Relaxed structures from a DFT study of interstitial H near the interface of SiO2 on Si(111)

They can include metastable forms and reference structures, such as a clean host or a free molecule. Learned potentials proposed many of the starting structures, and made any amorphous part.

A periodic cell (H7O85Si182, net moment 1 μB), relaxed in r2SCAN:
274
Lattice="11.5491 0 0 0 13.3358 0 -0.2515 0.7446 30.4363" pbc="T T T"
Si 7.618 0.197 0.643
Si 9.546 3.625 0.553
Si 11.444 0.283 0.687
Si 1.955 3.451 0.735
Si 0.031 6.903 0.721
Si 3.752 6.934 0.729
Si 1.859 10.278 0.705
Si 5.609 10.337 0.676
Si 9.592 10.265 0.655
Si 3.785 0.39 0.775
Si 5.679 3.602 0.8
Si 7.616 6.855 0.834
Si 7.595 9.171 1.33
Si 7.65 2.463 1.379
Si 11.46 2.509 1.434
Si 1.855 12.521 1.426
Si 1.896 5.72 1.477
Si 9.611 5.81 1.47
Si 11.497 9.141 1.471
Si 3.757 9.155 1.509
Si 5.678 12.524 1.499
Si 9.549 12.472 1.472
Si 5.66 5.819 1.567
Si 3.827 2.505 1.738
Si 7.628 9.164 3.737
Si 7.657 2.474 3.771
Si 11.483 2.498 3.81
Si 1.882 5.78 3.84
Si 9.596 5.808 3.825
Si 11.489 9.146 3.824
Si 1.861 12.502 3.801
Si 9.561 12.482 3.826
Si 5.694 5.826 3.898
Si 3.785 9.157 3.855
Si 5.703 12.501 3.852
Si 3.808 2.495 4.028
Si 1.841 1.37 4.642
Si 9.566 1.373 4.602
Si 7.651 4.701 4.583
Si 11.498 4.701 4.637
Si 1.861 8.021 4.604
Si 9.546 8.047 4.58
Si 5.724 8.064 4.619
Si 3.772 11.387 4.627
Si 7.632 11.366 4.596
Si 11.492 11.375 4.601
Si 5.756 1.371 4.664
Si 3.789 4.727 4.718
Si 7.656 4.712 6.943
Si 1.86 1.371 6.996
Si 5.749 1.368 7.009
Si 9.574 1.376 6.965
Si -0.046 4.712 6.985
Si 3.799 4.724 7.044
Si 1.873 8.035 6.961
Si 9.563 8.046 6.954
Si 5.731 8.06 6.978
Si -0.053 11.376 6.961
Si 3.789 11.384 6.989
Si 7.649 11.367 6.961
Si 9.569 3.603 7.741
Si 7.664 0.246 7.768
Si -0.061 0.256 7.766
Si 3.798 0.271 7.78
Si 1.867 3.598 7.778
Si 5.743 3.602 7.755
Si -0.055 6.941 7.754
Si 7.644 6.931 7.758
Si 3.801 6.953 7.778
Si 1.86 10.255 7.755
Si 5.721 10.277 7.769
Si 9.574 10.263 7.758
Si 7.667 0.248 10.121
Si -0.047 0.261 10.119
Si 3.807 0.274 10.148
Si 1.876 3.606 10.124
Si 5.755 3.604 10.099
Si 9.574 3.614 10.088
Si -0.037 6.944 10.117
Si 3.808 6.946 10.128
Si 7.649 6.936 10.125
Si 1.864 10.25 10.114
Si 5.731 10.276 10.129
Si 9.587 10.268 10.126
Si -0.068 2.497 10.869
Si 3.822 2.526 10.884
Si 7.673 2.475 10.877
Si 1.887 5.826 10.913
Si 5.719 5.812 10.91
Si 9.587 5.836 10.886
Si 3.799 9.167 10.904
Si 7.66 9.162 10.909
Si 1.873 12.466 10.897
Si 5.735 12.491 10.93
Si 9.588 12.491 10.923
Si -0.058 9.149 10.952
Si -0.061 2.505 13.209
Si 7.692 2.474 13.223
Si 3.839 2.562 13.231
Si 9.607 5.843 13.237
Si 1.902 5.825 13.277
Si 5.716 5.804 13.271
Si -0.065 9.138 13.334
Si 3.801 9.168 13.253
Si 7.673 9.165 13.27
Si 1.883 12.45 13.252
Si 5.744 12.498 13.295
Si 9.596 12.508 13.282
Si 1.902 1.392 13.822
Si 7.69 4.703 13.944
Si 5.741 1.418 13.996
Si -0.032 4.713 14.03
Si 5.729 8.042 13.974
Si 9.602 1.395 14.097
Si 1.899 8.039 14.063
Si 9.539 8.023 14.144
Si -0.063 11.37 14.098
Si 3.819 11.371 14.087
Si 7.685 11.388 14.072
Si 3.792 4.746 14.194
Si 1.87 1.449 16.097
Si 5.711 1.431 16.329
Si 7.718 4.641 16.261
Si 5.757 7.994 16.302
Si -0.03 4.744 16.384
Si 1.91 8.046 16.417
Si 7.782 11.407 16.433
Si 3.594 11.509 16.441
Si 9.613 1.416 16.491
Si 9.491 7.959 16.545
Si -0.122 11.366 16.473
Si 3.783 4.776 16.651
Si 3.727 13.741 17.007
Si 5.801 3.645 17.149
Si 0.071 13.64 17.064
Si 7.61 13.666 17.133
Si 1.799 3.515 17.175
Si 9.628 3.661 17.245
Si 7.491 6.747 17.201
Si -0.028 6.947 17.176
Si 1.772 10.254 17.168
Si 6.149 10.046 17.292
Si 9.566 10.179 17.318
Si 3.872 7.102 17.384
O 4.774 10.906 17.417
H 3.706 13.786 18.487
O 0.555 0.47 18.641
O 1.506 3.022 18.744
O 6.933 6.411 18.747
O 7.396 0.499 18.757
O 6.115 3.832 18.767
O 1.805 10.11 18.805
O 9.711 3.833 18.895
O 4.092 7.472 18.999
O 9.525 10.01 18.974
Si 0.046 6.811 19.508
H 4.756 9.871 19.487
Si 1.182 1.652 19.555
Si 6.541 5.115 19.672
H 1.092 5.859 19.949
O 10.119 6.247 19.975
Si 4.32 8.64 20.143
O 7.88 11.669 20.113
Si 7.989 13.275 20.135
Si 9.479 4.766 20.214
O 0.353 8.289 20.15
Si 1.486 9.453 20.244
O 2.519 1.117 20.284
O 9.517 13.758 20.299
Si 8.813 10.377 20.382
O 7.889 4.79 20.504
O 0.091 1.9 20.717
O 5.284 5.334 20.683
O 2.872 8.867 20.847
O 7.876 9.208 20.998
O 0.978 10.656 21.18
O 5.43 8.374 21.325
Si 10.587 0.888 21.413
O 7.185 13.853 21.374
O 10.173 4.186 21.535
O 9.918 10.72 21.498
O 4.752 1.423 21.553
Si 3.155 1.484 21.713
Si 11.325 11.286 22.034
O 11.322 12.898 21.959
Si 6.674 9.112 22.088
O 2.699 2.977 22.158
Si 5.162 5.484 22.293
Si 6.018 0.886 22.385
O 9.937 1.783 22.604
O 1.317 6.771 22.616
O 6.29 10.595 22.611
O 6.609 6.082 22.683
O 3.887 6.39 22.751
Si 10.411 3.324 22.869
O 2.641 13.778 22.852
H 0.542 7.186 23
O 5.101 4.083 23.099
O 0.397 3.336 23.283
O 5.561 12.96 23.256
O 6.596 1.985 23.402
O 7.141 8.388 23.479
Si 1.964 3.369 23.556
Si 2.508 6.319 23.619
O -0.037 10.829 23.559
Si 6.025 11.56 23.874
Si 7.016 6.87 24.019
O 9.673 3.995 24.124
O 2.388 4.795 24.118
Si 5.982 3.252 24.164
Si 2.265 0.695 24.417
O 8.415 6.307 24.635
O 2.357 2.281 24.685
O 0.741 13.593 24.671
O 7.209 4.044 24.823
O 4.808 11.041 24.795
O 7.321 11.761 24.84
O 2.28 10.871 24.93
H 9.849 13.079 24.869
O 2.374 7.158 25.007
Si 0.697 10.577 24.963
Si 8.632 4.745 25.071
O 5.778 6.6 25.053
O 0.563 9.015 25.3
O 5.022 2.822 25.387
O 3.3 13.231 25.362
Si 3.53 11.643 25.579
Si 11.096 13.058 25.628
Si 1.468 7.938 26.092
O 0.003 11.549 26.055
Si 7.53 11.982 26.435
O 9.089 4.649 26.618
Si 5.723 6.26 26.642
O 7.512 13.55 26.824
Si 5.087 3.244 26.946
O 8.931 11.3 26.882
O 10.933 13.973 26.938
O 5.797 4.7 27.044
O 0.347 7.122 26.958
O 7.032 7.032 27.149
O 2.471 8.601 27.182
O 6.354 11.259 27.245
O 3.744 11.415 27.17
O 4.352 6.791 27.277
O 3.624 3.318 27.597
O 5.915 2.126 27.756
O 8.485 2.411 27.818
O 10.937 3.155 27.802
O 10.628 9.372 27.781
O 1.561 1.756 27.913
Si 9.422 3.71 27.894
Si 7.305 1.344 27.961
Si -0.039 1.656 28.035
Si 3.756 8.084 28.02
O 4.901 9.218 28.033
Si 5.013 10.826 27.993
O 9.466 7.051 28.082
Si 10.906 7.785 28.066
Si 9.309 10.276 28.076
O 8.067 9.241 28.248
Si 7.968 7.628 28.286
Si 2.679 2.622 28.692
O 9.227 4.445 29.329
O 9.477 11.115 29.444
O 7.33 14.038 29.442
O 11.079 1.075 29.48
O 0.015 7.614 29.524
O 3.361 7.689 29.524
O 5.069 11.361 29.507
O 3.513 1.567 29.61
O 1.971 3.798 29.577
H 1.628 10.979 29.648
O 7.275 7.215 29.668
H 5.264 4.369 29.755

A periodic cell (H7O85Si182, charge +1), relaxed in r2SCAN:
274
Lattice="11.5491 0 0 0 13.3358 0 -0.2515 0.7446 30.4363" pbc="T T T"
Si 7.614 0.202 0.646
Si 9.539 3.628 0.553
Si 11.439 0.288 0.695
Si 1.95 3.455 0.735
Si 0.028 6.904 0.73
Si 3.749 6.937 0.742
Si 1.852 10.28 0.71
Si 5.606 10.338 0.679
Si 9.588 10.265 0.66
Si 3.778 0.392 0.774
Si 5.67 3.602 0.806
Si 7.611 6.856 0.836
Si 7.59 9.171 1.334
Si 7.643 2.466 1.382
Si 11.453 2.513 1.437
Si 1.849 12.523 1.429
Si 1.892 5.72 1.483
Si 9.605 5.811 1.473
Si 11.491 9.142 1.479
Si 3.752 9.16 1.512
Si 5.672 12.527 1.495
Si 9.543 12.474 1.474
Si 5.656 5.819 1.573
Si 3.816 2.504 1.742
Si 7.618 9.163 3.741
Si 7.646 2.476 3.775
Si 11.471 2.499 3.814
Si 1.873 5.778 3.846
Si 9.585 5.808 3.83
Si 11.479 9.147 3.831
Si 1.849 12.503 3.805
Si 9.55 12.483 3.828
Si 5.685 5.825 3.905
Si 3.776 9.158 3.858
Si 5.692 12.503 3.851
Si 3.792 2.493 4.032
Si 9.554 1.374 4.604
Si 7.642 4.701 4.591
Si 11.487 4.7 4.642
Si 1.851 8.021 4.605
Si 9.535 8.046 4.585
Si 5.713 8.063 4.622
Si 3.762 11.389 4.627
Si 7.62 11.367 4.594
Si 11.479 11.377 4.603
Si 1.825 1.368 4.651
Si 5.743 1.372 4.665
Si 3.779 4.724 4.721
Si 1.837 1.366 7.009
Si 5.732 1.369 7.01
Si 9.557 1.375 6.968
Si 3.784 4.719 7.048
Si 7.644 4.71 6.953
Si 11.489 4.708 6.99
Si 1.859 8.033 6.961
Si 9.549 8.045 6.96
Si 5.717 8.058 6.98
Si 3.774 11.383 6.989
Si 7.634 11.367 6.959
Si 11.479 11.376 6.963
Si 1.843 10.254 7.748
Si 7.645 0.246 7.766
Si 3.783 0.27 7.78
Si 11.461 0.251 7.782
Si 1.851 3.594 7.786
Si 5.729 3.602 7.762
Si 9.556 3.599 7.75
Si 3.787 6.949 7.774
Si 7.63 6.931 7.764
Si 11.48 6.937 7.753
Si 5.707 10.276 7.768
Si 9.557 10.264 7.758
Si 7.639 0.249 10.118
Si 3.786 0.272 10.148
Si 11.463 0.251 10.141
Si 1.859 3.599 10.133
Si 5.74 3.604 10.108
Si 9.561 3.606 10.101
Si -0.052 6.937 10.114
Si 3.791 6.939 10.123
Si 7.633 6.934 10.132
Si 1.841 10.247 10.104
Si 5.714 10.274 10.127
Si 9.565 10.269 10.127
Si -0.081 2.487 10.888
Si 3.808 2.522 10.89
Si 7.654 2.472 10.885
Si 1.872 5.821 10.916
Si 5.701 5.814 10.917
Si 9.573 5.832 10.886
Si -0.079 9.143 10.939
Si 3.776 9.162 10.883
Si 7.643 9.164 10.91
Si 1.849 12.463 10.883
Si 5.714 12.489 10.929
Si 9.536 12.483 10.951
Si -0.07 2.491 13.232
Si 7.671 2.471 13.233
Si 3.825 2.552 13.238
Si 9.594 5.836 13.236
Si 3.775 9.16 13.225
Si 1.846 12.449 13.231
Si 1.89 5.82 13.281
Si 5.697 5.803 13.281
Si -0.086 9.132 13.317
Si 7.654 9.163 13.273
Si 5.711 12.495 13.296
Si 9.518 12.496 13.324
Si 1.898 1.376 13.845
Si 7.674 4.703 13.941
Si 5.724 1.412 14.016
Si -0.044 4.707 14.03
Si 5.708 8.054 13.959
Si -0.11 11.372 14.049
Si 3.78 11.362 14.038
Si 9.579 1.395 14.113
Si 1.878 8.04 14.057
Si 9.525 8.016 14.138
Si 3.78 4.735 14.202
Si 7.601 11.357 14.154
Si 1.939 1.355 16.129
Si 7.705 4.668 16.257
Si 5.712 8.05 16.281
Si 5.716 1.428 16.359
Si -0.008 4.715 16.38
Si 1.895 8.046 16.413
Si 3.751 11.353 16.393
Si 11.39 11.368 16.402
Si 9.617 1.424 16.51
Si 9.491 7.942 16.542
Si 7.566 11.334 16.572
Si 3.784 4.742 16.662
Si 0.071 13.62 17.049
Si 3.807 13.597 17.047
Si 1.772 10.284 17.098
Si 7.616 13.646 17.12
Si 1.82 3.454 17.17
Si 5.819 3.65 17.178
Si 7.46 6.793 17.181
Si -0.019 6.929 17.184
Si 9.624 3.694 17.254
Si 3.866 7.074 17.32
Si 5.581 10.169 17.282
Si 9.51 10.172 17.28
H 3.769 13.644 18.528
O 0.529 13.757 18.639
O 1.509 2.978 18.743
O 6.926 6.472 18.738
O 1.625 10.347 18.732
O 7.393 0.463 18.779
O 6.187 3.862 18.788
O 9.732 3.92 18.899
O 4.165 7.527 18.916
O 5.376 9.925 18.964
O 9.544 10.011 18.968
Si 1.163 1.61 19.539
Si 0.184 6.83 19.511
Si 6.579 5.171 19.675
H 1.215 5.847 19.918
Si 4.564 8.786 19.876
H 6.927 11.268 19.852
O 10.257 6.306 20.049
O 0.621 8.303 20.112
Si 1.615 9.593 20.148
O 7.813 11.597 20.118
Si 9.538 4.847 20.229
Si 7.987 13.335 20.161
O 2.481 1.055 20.287
Si 8.947 10.284 20.412
O 9.536 13.59 20.364
O 7.945 4.918 20.506
O 3.164 9.287 20.516
O 0.042 1.888 20.67
O 5.307 5.37 20.672
O 7.992 9.194 21.076
O 5.529 8.511 21.173
O 1.064 10.657 21.226
Si 10.608 0.871 21.437
O 7.161 13.784 21.411
O 4.74 1.383 21.519
O 10.193 4.196 21.538
O 9.986 10.843 21.46
Si 3.138 1.452 21.698
O -0.135 12.932 22
O 2.691 2.954 22.114
Si 6.709 9.139 22.103
Si -0.125 11.321 22.061
Si 5.162 5.516 22.281
Si 5.982 0.89 22.407
O 9.887 1.782 22.566
O 1.366 6.941 22.601
O 6.362 10.649 22.58
O 6.603 6.127 22.674
O 3.9 6.437 22.741
Si 10.401 3.316 22.863
O 2.653 13.766 22.863
H 0.611 7.373 23.008
O 5.091 4.115 23.088
O 0.387 3.226 23.267
O 5.554 12.971 23.288
O 6.578 2.02 23.364
Si 1.956 3.356 23.512
O 7.091 8.411 23.503
Si 2.511 6.363 23.597
O -0.027 10.821 23.571
Si 6.049 11.569 23.887
O 2.316 4.822 23.999
Si 7.003 6.876 24.035
O 9.686 4.004 24.119
Si 5.975 3.284 24.154
Si 2.3 0.707 24.433
O 8.418 6.324 24.619
O 2.403 2.303 24.656
O 0.78 13.611 24.711
O 7.218 4.065 24.787
O 4.826 11.018 24.772
O 7.344 11.768 24.842
O 2.299 10.887 24.911
H 9.892 13.074 24.86
O 2.387 7.126 25.027
Si 0.723 10.573 24.979
Si 8.641 4.761 25.064
O 5.774 6.589 25.065
O 0.599 9.008 25.294
O 5.03 2.839 25.377
O 3.347 13.234 25.358
Si 3.557 11.64 25.571
Si 11.123 13.061 25.648
Si 1.484 7.924 26.106
O 0.03 11.547 26.064
Si 7.549 11.983 26.445
O 9.089 4.663 26.609
Si 5.732 6.251 26.66
O 7.526 13.55 26.825
Si 5.088 3.239 26.947
O 8.95 11.299 26.882
O 5.815 4.688 27.046
O 0.353 7.122 26.964
O 10.928 13.969 26.953
O 7.046 7.026 27.145
O 2.49 8.594 27.184
O 6.366 11.253 27.234
O 3.765 11.401 27.156
O 4.364 6.777 27.3
O 3.623 3.32 27.589
O 5.901 2.103 27.741
O 8.465 2.431 27.796
O 10.925 3.158 27.791
O 10.638 9.371 27.779
O 1.556 1.769 27.903
Si 9.414 3.72 27.891
Si 7.304 1.347 27.961
Si -0.043 1.665 28.042
Si 3.77 8.078 28.034
O 4.919 9.208 28.03
Si 5.03 10.817 27.994
O 9.473 7.05 28.088
Si 10.913 7.784 28.076
Si 9.319 10.273 28.08
O 8.074 9.24 28.237
Si 7.974 7.628 28.289
Si 2.676 2.63 28.691
O 9.219 4.448 29.327
O 9.479 11.111 29.447
O 7.338 14.048 29.442
O 11.079 1.091 29.487
O 0.02 7.617 29.532
O 3.365 7.696 29.535
O 5.079 11.357 29.503
O 3.504 1.571 29.607
O 1.967 3.806 29.574
O 7.271 7.221 29.667
H 1.618 10.98 29.653
H 5.253 4.368 29.761

A periodic cell (H7O85Si182, charge +1), relaxed in r2SCAN:
274
Lattice="11.5491 0 0 0 13.3358 0 -0.2515 0.7446 30.4363" pbc="T T T"
Si 9.534 3.63 0.547
Si 7.616 0.213 0.645
Si 11.442 0.295 0.682
Si 0.027 6.905 0.735
Si 1.852 10.285 0.701
Si 5.619 10.348 0.657
Si 9.595 10.275 0.657
Si 3.775 0.398 0.778
Si 1.94 3.463 0.754
Si 5.664 3.606 0.811
Si 3.748 6.941 0.751
Si 7.61 6.859 0.83
Si 7.595 9.176 1.324
Si 7.639 2.473 1.385
Si 11.444 2.516 1.439
Si 1.846 12.527 1.427
Si 1.89 5.727 1.497
Si 9.602 5.812 1.47
Si 11.493 9.145 1.475
Si 3.759 9.171 1.496
Si 5.672 12.532 1.487
Si 9.545 12.483 1.468
Si 5.656 5.822 1.575
Si 3.811 2.509 1.75
Si 7.617 9.164 3.734
Si 7.641 2.476 3.777
Si 11.463 2.499 3.815
Si 9.581 5.806 3.828
Si 11.477 9.147 3.827
Si 3.776 9.162 3.846
Si 1.845 12.503 3.802
Si 5.689 12.502 3.844
Si 9.547 12.486 3.824
Si 1.868 5.779 3.856
Si 5.683 5.825 3.907
Si 3.788 2.492 4.038
Si 1.818 1.368 4.649
Si 9.548 1.374 4.606
Si 7.638 4.699 4.592
Si 11.481 4.699 4.645
Si 1.851 8.024 4.601
Si 9.532 8.046 4.579
Si 5.711 8.065 4.616
Si 3.758 11.389 4.622
Si 7.618 11.367 4.589
Si 11.475 11.377 4.6
Si 5.739 1.369 4.663
Si 3.776 4.723 4.724
Si 1.829 1.362 7.006
Si 5.725 1.362 7.008
Si 9.549 1.372 6.97
Si 7.638 4.705 6.953
Si 11.481 4.703 6.994
Si 1.854 8.031 6.957
Si 9.543 8.041 6.954
Si 5.711 8.055 6.975
Si 3.767 11.379 6.984
Si 7.628 11.363 6.955
Si 11.471 11.373 6.96
Si 3.779 4.714 7.05
Si 1.836 10.251 7.746
Si 7.638 0.241 7.766
Si 11.453 0.247 7.779
Si 3.773 0.265 7.774
Si 1.845 3.589 7.788
Si 5.723 3.594 7.761
Si 9.549 3.595 7.755
Si 3.781 6.945 7.77
Si 7.623 6.926 7.757
Si 11.474 6.934 7.75
Si 5.7 10.273 7.764
Si 9.55 10.26 7.755
Si 3.773 0.264 10.14
Si 1.851 3.589 10.136
Si 5.732 3.591 10.105
Si 9.552 3.6 10.107
Si -0.061 6.932 10.113
Si 3.782 6.93 10.118
Si 7.624 6.924 10.123
Si 1.83 10.241 10.102
Si 5.704 10.267 10.124
Si 9.555 10.261 10.123
Si 7.631 13.576 10.118
Si 11.452 13.58 10.138
Si -0.091 2.478 10.89
Si 3.801 2.508 10.89
Si 7.645 2.461 10.889
Si 1.862 5.814 10.912
Si 5.692 5.802 10.906
Si 9.562 5.829 10.889
Si -0.09 9.137 10.941
Si 3.765 9.153 10.877
Si 7.633 9.152 10.901
Si 1.836 12.457 10.88
Si 5.7 12.484 10.921
Si 9.527 12.473 10.951
Si -0.083 2.478 13.235
Si 3.82 2.531 13.239
Si 7.662 2.456 13.238
Si 9.581 5.835 13.241
Si 3.76 9.147 13.218
Si 1.829 12.439 13.227
Si 1.877 5.809 13.276
Si 5.687 5.786 13.268
Si -0.102 9.126 13.322
Si 7.64 9.146 13.26
Si 5.693 12.487 13.284
Si 9.505 12.481 13.323
Si 1.886 1.364 13.846
Si 7.663 4.691 13.938
Si 5.693 8.034 13.942
Si 5.719 1.395 14.034
Si -0.059 4.698 14.024
Si 3.762 11.35 14.024
Si 9.568 1.378 14.12
Si 1.863 8.029 14.055
Si 7.577 11.339 14.124
Si 11.427 11.364 14.062
Si 3.768 4.716 14.183
Si 9.51 8.016 14.154
Si 1.93 1.34 16.13
Si 7.693 4.657 16.253
Si 5.69 8.022 16.26
Si 5.725 1.398 16.386
Si -0.029 4.705 16.373
Si 1.877 8.03 16.412
Si 3.727 11.336 16.375
Si 11.37 11.36 16.421
Si 9.6 1.395 16.518
Si 7.519 11.305 16.52
Si 3.772 4.712 16.633
Si 9.475 7.959 16.57
Si 3.798 13.575 17.041
Si 1.755 10.268 17.107
Si 0.067 13.614 17.064
Si 7.616 13.582 17.14
Si 1.803 3.447 17.154
Si 5.808 3.631 17.169
Si 9.608 3.669 17.245
Si 7.45 6.787 17.171
Si -0.04 6.918 17.185
Si 3.846 7.027 17.29
Si 5.545 10.136 17.257
Si 9.455 10.209 17.286
H 3.75 13.597 18.521
O 1.493 3 18.735
O 6.923 6.467 18.734
O 1.643 10.318 18.746
O 0.541 13.773 18.652
O 6.166 3.857 18.781
O 7.448 13.607 18.789
O 9.717 3.9 18.89
O 4.137 7.419 18.904
O 5.274 9.834 18.899
O 9.41 10.192 18.965
Si 1.186 1.628 19.538
Si 0.166 6.82 19.513
Si 6.574 5.162 19.66
Si 4.528 8.707 19.824
H 1.209 5.85 19.92
O 10.246 6.279 20.054
O 0.582 8.297 20.12
Si 9.527 4.82 20.221
Si 1.616 9.557 20.159
Si 8.032 13.284 20.224
O 2.541 1.108 20.253
O 9.582 13.66 20.347
O 7.933 4.904 20.503
O 3.15 9.176 20.521
Si 8.898 10.395 20.458
O 7.837 11.671 20.564
O 0.119 1.884 20.724
O 5.309 5.378 20.666
O 5.523 8.473 21.134
O 8.035 9.158 21.07
O 7.249 0.753 21.346
O 1.151 10.636 21.263
Si 10.651 0.861 21.443
O 4.764 1.48 21.529
O 10.177 4.154 21.525
O 10.089 10.676 21.473
Si 3.16 1.504 21.677
H 6.845 11.239 21.74
Si 6.749 9.002 22.021
O -0.127 12.887 21.982
O 2.682 2.989 22.119
Si -0.082 11.277 22.059
Si 5.167 5.528 22.268
Si 6.042 0.991 22.354
O 6.465 10.659 22.491
O 9.97 1.757 22.617
O 1.365 6.88 22.613
O 6.6 6.173 22.664
O 3.912 6.448 22.744
O 2.688 13.787 22.823
Si 10.415 3.315 22.87
H 0.596 7.302 23.003
O 5.124 4.124 23.067
O 5.678 12.936 23.083
O 0.396 3.33 23.307
O 6.536 1.995 23.489
Si 1.97 3.381 23.53
O 7.022 8.445 23.514
Si 2.53 6.357 23.613
O 0.01 10.829 23.591
Si 6.095 11.635 23.882
Si 6.984 6.886 24.049
O 9.653 4.009 24.099
O 2.393 4.819 24.054
Si 5.956 3.319 24.19
Si 2.324 0.706 24.392
O 2.407 2.294 24.647
O 8.41 6.35 24.613
O 4.856 11.034 24.674
O 0.817 13.585 24.685
O 7.201 4.104 24.81
O 7.383 11.796 24.821
O 2.341 10.852 24.9
H 9.931 13.044 24.858
O 2.404 7.146 25.029
Si 0.754 10.568 24.988
Si 8.638 4.781 25.059
O 5.763 6.584 25.077
O 0.606 9.009 25.313
O 3.397 13.224 25.291
O 4.979 2.941 25.406
Si 3.587 11.634 25.527
Si 11.165 13.054 25.64
Si 1.495 7.925 26.116
O 0.09 11.553 26.083
Si 7.585 11.98 26.448
O 9.099 4.686 26.6
Si 5.744 6.268 26.682
O 7.521 13.538 26.833
O 8.984 11.294 26.87
O 10.964 13.985 26.928
Si 5.091 3.285 26.983
O 0.366 7.114 26.97
O 5.856 4.715 27.103
O 7.05 7.078 27.13
O 3.826 11.401 27.103
O 2.496 8.6 27.194
O 6.395 11.2 27.174
O 4.367 6.782 27.309
O 3.637 3.376 27.642
O 5.899 2.106 27.719
O 8.464 2.44 27.751
O 10.925 3.167 27.778
O 10.661 9.369 27.788
O 1.572 1.801 27.891
Si 9.414 3.728 27.876
Si 7.306 1.36 27.952
Si -0.027 1.681 28.029
Si 3.77 8.078 28.048
O 4.922 9.207 28.043
Si 5.065 10.809 27.975
O 9.478 7.057 28.082
Si 10.925 7.778 28.08
Si 9.349 10.279 28.087
Si 7.984 7.644 28.291
O 8.098 9.257 28.253
Si 2.674 2.655 28.71
O 9.208 4.44 29.317
O 7.348 0.739 29.435
O 9.5 11.135 29.441
O 11.093 1.099 29.47
O 0.026 7.604 29.537
O 3.362 7.69 29.543
O 5.129 11.379 29.47
O 3.499 1.583 29.612
O 1.946 3.816 29.59
H 1.613 10.989 29.644
O 7.271 7.224 29.658
H 5.246 4.37 29.766
